compound & system & theory & result \\
\hline
slab of Si(110) whose top-layer atoms are each capped with one H & etch step (*Si)(*SiH)SiF2 + HF(g) → (*Si)SiF3 + *SiH2 (HF breaking the Si-Si chain bond; once the site has reacted with 1 HF), 1.25 nm² slab model & r²SCAN+rVV10 & Si-F distance at the transition state (a bond that the reaction forms) 1.91 Å; Si-H distance at the transition state (a bond that the reaction forms) 1.83 Å; F-H distance at the transition state (a bond that the reaction breaks) 1.14 Å; Si-Si distance at the transition state (a bond that the reaction breaks) 2.68 Å; lower bound on the transition state's imaginary frequency 850 cm-1 \\
α-cristobalite SiO$_2$(101) with 4.9 Q3 silanols per nm² & etch step (*O)3Si(OH) + COF2(g) → (*O)3SiF + COF(OH)(g) (COF2 replacing OH), A = 1.63 nm² per surface cell & r²SCAN+rVV10 & Si-F distance at the transition state (a bond that the reaction forms) 2.02 Å; O-C distance at the transition state (a bond that the reaction forms) 1.52 Å; F-C distance at the transition state (a bond that the reaction breaks) 1.61 Å; Si-O distance at the transition state (a bond that the reaction breaks) 1.76 Å; lower bound on the transition state's imaginary frequency 240 cm-1 \\